Calculated properties

* cubic CaGeO3 perovskite: AM05 largest normal-mode wavenumber at the simulation cell's Brillouin-zone center 891.9 1/cm